First-principles data

r²SCAN+rVV10 gives the reaction N-H* + Ru(EtCp)2 → N-Ru(EtCp)* + EtCpH (Ru(EtCp)2 = bis(ethylcyclopentadienyl)ruthenium) at a full inhibitor layer of benzotriazole (bound by benzotriazole + NH2* → C6H4N3* + NH3; 3.4 per nm²), less one molecule per cell, on amorphous Si3N4, surface groups: 4.3 NH2/nm² + 4.3 NH/nm² (simulation cell cross-section 1.16 nm²) (remark: not checked against measurements; its edge-sharing tetrahedra may be unusually reactive; one patch of a glass that a learned potential made; the slab has a lower form) a TS energy relative to separated reactants of 1.93 eV, an activation barrier from the adsorbed state of 3.03 eV, a shift of the transition-state energy by the inhibitor, inhibited less uninhibited surface, each at its best site of 0.32 eV, a ΔE, separated reactants → adsorbed products of 1.05 eV and a reaction energy from the separated reactants to the separated products of 1.94 eV.
rev-vdW-DF2//r²SCAN+rVV10 predicts that the reaction Si-H* + Ir(acac)3 → Si-Ir(acac)2* + Hacac (ligand exchange on a hydrogen-ended surface) on Si(100)-2×1 with both atoms of every dimer capped by a single H (periodic surface cell, 1.18 nm²) (remark: not checked against measurements; a structure isn't fully relaxed; crowded by its periodic images) has a transition state energy with respect to the isolated reactants of 1.20 eV.
r²SCAN on r²SCAN+rVV10 geometries predicts that the reaction Si-O + H2O → Si-OH + H-O of one molecule with one Si-O bond in phosphosilicate glass (PSG) with P:Si = 1:8 (Si32P4O74 model) (attack on Si bonded to 4 O, cleaving one typical 1.6 Å bond to O that bridges 2 Si at 161°) (remark: barely checked against measurements; the glass is a bond-switching model; probably about 0.2 eV too low, to judge by coupled cluster on molecules) has an energy of the activated complex relative to the free gas and the bare glass of 1.56 eV and an activation energy E_a from the lowest-energy pre-reaction state at the bond of 1.81 eV.
r²SCAN+rVV10 gives the reaction [C6H6N]* + Mo(C6H6)2 → [C6H6N]Mo(C6H6)* + C6H6 at a full inhibitor layer of aniline (bound by aniline → C6H6N* + ½ H2; 4.5 per nm²), less one molecule per cell, on clean (100) surface of TiN (simulation cell cross-section 1.78 nm²) (remark: not checked against measurements; a structure isn't fully relaxed; an unconfirmed saddle; other bonds change too) a TS energy relative to separated reactants of 1.21 eV.
r²SCAN+rVV10 predicts that the reaction Hf(OtBu)4 → Hf(OtBu)3* + OtBu* (Hf(OtBu)4 = tetrakis(tert-butoxo)hafnium) at a full inhibitor layer of butylphosphonic acid (bound by BuPO3H2 → PC4H10O3* + ½ H2; 5.4 per nm²) on bare W(110) (1.48 nm² cell) (remark: not checked against measurements; a structure isn't fully relaxed; a surface atom is drawn up, over an unknown barrier; the top may be a constrained point on the way into the layer) has a TS energy relative to separated reactants of 9.22 eV and a shift of the transition-state energy by the inhibitor, inhibited less uninhibited surface, each at its best site of 12.12 eV.
r²SCAN+rVV10 gives the reaction [C2H3O2]* + MoCl5 → Cl* + [C2H3O2]MoCl4* at a full inhibitor layer of acetic acid (bound by AcOH → C2H3O2* + ½ H2; 6.7 per nm²) on bare copper(111) (simulation cell cross-section 1.48 nm²) (remark: not checked against measurements; a higher saddle may lie on the way; an unconfirmed saddle) a TS energy relative to separated reactants of -0.19 eV.
RPBE//r²SCAN+rVV10 gives the etch step (*O)3SiF + Cl(g) → (*O)2SiClF + *O• (Cl• breaking the Si-O back bond, from the Si side) on α-cristobalite SiO2(101) with 4.9 F per nm² (1.63 nm² cell) (remark: r2SCAN+rVV10 missed its lab check on barriers; a lower path may exist; semilocal DFT tends to lower or remove radicals' barriers; without the halogen atom's spin-orbit coupling) a barrier height relative to the separated reactants of 1.28 eV.
rev-vdW-DF2//r²SCAN+rVV10 predicts that the reaction Ru(tmm)(CO)3 → Ru(tmm)(CO)2* + CO* (Ru(tmm)(CO)3 = tricarbonyl(trimethylenemethane)ruthenium) at a full inhibitor layer of acetylacetone (enol) (bound by Hacac → C5H7O2* + ½ H2; 3.3 per nm²) on bare molybdenum(110) (simulation cell cross-section 1.54 nm²) (remark: not checked against measurements; a higher saddle may lie on the way; an unconfirmed saddle) has a TS energy relative to separated reactants of 2.57 eV, an activation barrier from the adsorbed state of 3.02 eV and a shift of the transition-state energy by the inhibitor, inhibited less uninhibited surface, each at its best site of 7.32 eV.
r²SCAN+rVV10 predicts that the reaction MoCl5 → MoCl4* + Cl* at a full inhibitor layer of butylphosphonic acid (bound by BuPO3H2 + OH* → PC4H10O3* + H2O; 4.7 per nm²) on OH-terminated amorphous Ta2O5 (4.7 OH nm⁻²) (simulation cell cross-section 1.27 nm²) (remark: not checked against measurements; from a constrained structure, not a true saddle; one patch of a glass that a learned potential made; the slab has a lower form) has a TS energy relative to separated reactants of 4.63 eV and an activation barrier from the adsorbed state of 5.25 eV.
HSE06-D3(BJ)//r²SCAN+rVV10 gives the reaction O-H* + HfI4 → O-HfI3* + HI (first ligand exchange) on monoclinic HfO2(-111) with hydroxyl coverages of 2.3 OH/nm² (terminal) and 2.3 OH/nm² (bridging) (periodic surface cell, 1.31 nm²) (remark: r2SCAN+rVV10 missed its lab check on barriers; a higher saddle may lie on the way; a lower path may exist) a transition state energy with respect to the isolated reactants of -2.23 eV and a backward barrier from the adsorbed products of 0.57 eV.
rev-vdW-DF2//r²SCAN+rVV10 predicts that the reaction Hf(NMe2)4 → Hf(NMe2)3* + NMe2* (Hf(NMe2)4 = tetrakis(dimethylamido)hafnium) at a full inhibitor layer of hexanethiol (bound by HexSH → C6H13S* + ½ H2; 5.7 per nm²), less one molecule per cell, on bare ruthenium(0001) (simulation cell cross-section 1.57 nm²) (remark: not checked against measurements; a structure isn't fully relaxed; from a constrained structure, not a true saddle) has a TS energy relative to separated reactants of 6.30 eV, an activation barrier from the adsorbed state of 6.95 eV and a shift of the transition-state energy by the inhibitor, inhibited less uninhibited surface, each at its best site of 8.86 eV.
optB88-vdW//r²SCAN+rVV10 gives the reaction Ru(tmm)(CO)3 → Ru(tmm)(CO)2* + CO (Ru(tmm)(CO)3 = tricarbonyl(trimethylenemethane)ruthenium) at a full inhibitor layer of acetic acid (bound by AcOH + OH* → C2H3O2* + H2O; 5.6 per nm²) on Cu2O(100) surface bearing 5.6 bridging OH groups per nm², representing the native oxide of copper (simulation cell cross-section 1.43 nm²) (remark: not checked against measurements; a surface atom is drawn up, over an unknown barrier; from a constrained structure, not a true saddle; its electronic state is in doubt) a TS energy relative to separated reactants of 3.71 eV, an activation barrier from the adsorbed state of 4.28 eV and a shift of the transition-state energy by the inhibitor, inhibited less uninhibited surface, each at its best site of 3.05 eV.
PBE0-D3(BJ) on r²SCAN+rVV10 geometries gives the reaction Si-O + H2O → Si-OH + H-O of one molecule with one Si-O bond in methylated silica glass (SiCOH) with equal numbers of methyl groups and Si atoms (simulation cell Si22C22O33H66) (at a typical Si–O–Si linkage of 148°, breaking bond 1.63 Å, target Si bonded to 3 O and 1 C, leaving O to 2 Si) (remark: barely checked against measurements; the glass is a bond-switching model; probably about 0.2 eV too low, to judge by coupled cluster on molecules) an energy of the activated complex relative to the free gas and the bare glass of 1.51 eV and an activation energy E_a from the lowest-energy pre-reaction state at the bond of 1.73 eV.
r²SCAN+rVV10 gives the reaction Si-CH3 + NH3 → Si-NH2 + CH4 of one molecule with one Si-CH3 bond in porous organosilicate glass (SiCOH) with two methyl groups to three Si (modelled as Si27C18O45H54) (at one 1.84 Å bond picked as typical, with the attacked Si bonded to 3 O and 1 C, and the leaving C to 3 H and 1 Si at angles of 111°, 111° and 112° to the bond) (remark: barely checked against measurements; the glass is a bond-switching model; probably about 0.2 eV too low, to judge by coupled cluster on molecules) an energy of the activated complex relative to the free gas and the bare glass of 2.23 eV and an activation energy E_a from the lowest-energy pre-reaction state at the bond of 2.51 eV.
rev-vdW-DF2 on r²SCAN+rVV10 geometries predicts that the reaction Si-O + H2O → Si-OH + H-O of one molecule with one Si-O bond in hydrogen-free a-SiOC containing 9 at.% carbon (Si42C10O64 cell) (site-averaged over 3 representative bonds) (remark: barely checked against measurements; the glass is a bond-switching model; probably about 0.2 eV too low, to judge by coupled cluster on molecules; at some sites the attacked bond doesn't fully break) has an energy of the activated complex relative to the free gas and the bare glass of 1.50 eV.
rev-vdW-DF2//r²SCAN+rVV10 predicts that the reaction O-H* + MoO2Cl2 → O-MoO2Cl* + HCl at a full inhibitor layer of ethanol (bound by EtOH + OH* → C2H5O* + H2O; 5.4 per nm²), less one molecule per cell, on amorphous Al2O3 with 7.2 OH per nm² (1.11 nm² cell) (remark: not checked against measurements; one patch of a glass that a learned potential made; the slab has a lower form) has a TS energy relative to separated reactants of -0.15 eV, an activation barrier from the adsorbed state of 0.67 eV, a ΔE, separated reactants → adsorbed products of -0.18 eV and a reaction energy from the separated reactants to the separated products of -0.17 eV.
PBE0-D3(BJ) on r²SCAN+rVV10 geometries predicts that the reaction Zn-O + H2O → Zn-OH + H-O of one molecule with one Zn-O bond in Zn2SiO4 with an amorphous structure (minimum over the sampled bonds of this type) (remark: barely checked against measurements; a learned potential made the glass; probably about 0.2 eV too low, to judge by coupled cluster on molecules; the search is unsure in glasses with a metal; the molecule may have easier ways to react; the attacked bond doesn't fully break) has an energy of the activated complex relative to the free gas and the bare glass of -0.74 eV.
r²SCAN+rVV10 predicts that the reaction O-H* + Ru(tmm)(CO)3 → O-Ru(CO)3(tmm·H)* (Ru(tmm)(CO)3 = tricarbonyl(trimethylenemethane)ruthenium) at a full inhibitor layer of acetylacetone (enol) (bound by Hacac + OH* → C5H7O2* + H2O; 3.0 per nm²), less one molecule per cell, on hydroxylated m-ZrO2(-111) with 4.5 bridging OH/nm² (simulation cell cross-section 1.33 nm²) (remark: not checked against measurements; the reference layer relaxed to a lower form) has a TS energy relative to separated reactants of 0.96 eV, an activation barrier from the adsorbed state of 1.57 eV, a shift of the transition-state energy by the inhibitor, inhibited less uninhibited surface, each at its best site of 0.74 eV and a ΔE, separated reactants → adsorbed products of 0.18 eV.
r²SCAN+rVV10 predicts that the reaction Si-C + NH3 → Si-NH2 + H-C of one molecule with one Si-C bond in hydrogenated amorphous silicon carbonitride (a-SiCN:H, 39 at.% H, Si36N22C28H54 cell) (one typical bond, r = 1.85 Å, θ(Si–C–X) = 104°/111°/116°, nearest neighbors of attacked Si: 1 N and 3 C, of leaving C: 1 H and 3 Si) (remark: barely checked against measurements; the glass is a bond-switching model; probably about 0.2 eV too low, to judge by coupled cluster on molecules) has an energy of the activated complex relative to the free gas and the bare glass of 3.21 eV and an activation energy E_a from the lowest-energy pre-reaction state at the bond of 3.59 eV.
rev-vdW-DF2 on r²SCAN+rVV10 geometries gives the reaction Mg-O + H2O → Mg-OH + H-O of one molecule with one Mg-O bond in MgAl2O4 with an amorphous structure (one representative site: d(Mg–O) = 2.08 Å, attacked Mg neighbors 5 O, leaving O neighbors 1 Al + 3 Mg, ∠Mg–O–X = 89°, 109°, 128° from this bond) (remark: barely checked against measurements; a learned potential made the glass; other bonds change too; probably about 0.2 eV too low, to judge by coupled cluster on molecules; the search is unsure in glasses with a metal) an energy of the activated complex relative to the free gas and the bare glass of 1.50 eV.
optB88-vdW//r²SCAN+rVV10 predicts that the reaction [C4H9S]* + Ru(tmm)(CO)3 → [C4H9S]Ru(tmm)(CO)2* + CO (Ru(tmm)(CO)3 = tricarbonyl(trimethylenemethane)ruthenium) at a full inhibitor layer of butanethiol (bound by BuSH + OH* → C4H9S* + H2O; 2.7 per nm²), less one molecule per cell, on OH-terminated amorphous TiO2 (4.1 OH nm⁻²) (simulation cell cross-section 1.46 nm²) (remark: not checked against measurements; from a constrained structure, not a true saddle; one patch of a glass that a learned potential made) has a TS energy relative to separated reactants of 0.19 eV and an activation barrier from the adsorbed state of 0.97 eV.
rev-vdW-DF2//r²SCAN+rVV10 gives the reaction Ru(tmm)(CO)3 → Ru(tmm)(CO)2* + CO* (Ru(tmm)(CO)3 = tricarbonyl(trimethylenemethane)ruthenium) at a full inhibitor layer of pyridine (bound by pyridine → C5H4N* + H*; 3.8 per nm²), less one molecule per cell, on clean TiSi2(001) with the C54 structure (simulation cell cross-section 1.57 nm²) (remark: not checked against measurements; the slab has a lower form; the top may be a constrained point on the way into the layer) a TS energy relative to separated reactants of 1.69 eV and a shift of the transition-state energy by the inhibitor, inhibited less uninhibited surface, each at its best site of 3.95 eV.
rev-vdW-DF2 on r²SCAN+rVV10 geometries gives the reaction B-O + NH3 → B-NH2 + H-O of one molecule with one B-O bond in BPSG with an atomic ratio B:P:Si = 3:2:14 (modeled as Si28B6P4O75) (site-averaged over 3 representative bonds) (remark: barely checked against measurements; the glass is a bond-switching model; probably about 0.2 eV too low, to judge by coupled cluster on molecules) an energy of the activated complex relative to the free gas and the bare glass of 0.96 eV.
PBE0-D3(BJ) on r²SCAN+rVV10 geometries gives the reaction Si-O + HF → Si-F + H-O of one molecule with one Si-O bond in fluorosilicate glass (SiOF) with 7% F (modelled as Si36F8O68) (at one 1.62 Å bond picked as typical, with the attacked Si bonded to 4 O, and the leaving O to 2 Si at an angle of 150° to the bond) (remark: barely checked against measurements; the glass is a bond-switching model; probably about 0.2 eV too low, to judge by coupled cluster on molecules) an energy of the activated complex relative to the free gas and the bare glass of 1.14 eV and an activation energy E_a from the lowest-energy pre-reaction state at the bond of 1.34 eV.